DFT results

When the reaction Ni(PEt3)2* + 2 Cl* → Ni vacancy + NiCl2(PEt3)2(g) at a top Ni atom (originally bonded to 5 Cl) on NiCl2(10-14) (1.44 nm² cell) is calculated with rev-vdW-DF2//r2SCAN+rVV10 (remark: not checked against measurements; another spin state is close in energy; its electronic state is in doubt), the desorption energy (E_des) of the etch product is 1.83 eV.
We ran RPBE//r2SCAN+rVV10 on the reaction AlBr* + 2 F* → Al vacancy + AlF2Br(g) at a top Al atom (originally bonded to 5 F) on a-AlF3 (A = 1.39 nm² per surface cell) (remark: not checked against measurements; one site of one small amorphous model) and found that its desorption energy (E_des) of the etch product is 2.25 eV.
When the reaction Zn(CH3)2* → Zn vacancy + Zn(CH3)2(g) at a top Zn atom (originally bonded to 5 F) on ZnF2(110) surface (A = 1.65 nm² per surface cell) is calculated with r2SCAN+rVV10 (remark: not checked against measurements; a state may be metastable), the desorption energy (E_des) of the etch product is 0.68 eV.
We ran ωB97M-V//r2SCAN+rVV10 on the reaction Ti(acac)4* → Ti vacancy + Ti(acac)4(g) at a top Ti atom (originally bonded to 4 O and 2 F) on fluorinated anatase TiO2(101) carrying 10.3 F/nm² (A = 1.16 nm² per surface cell) (remark: not checked against measurements; crowded by its periodic images) and found that its desorption energy (E_des) of the etch product is 3.65 eV.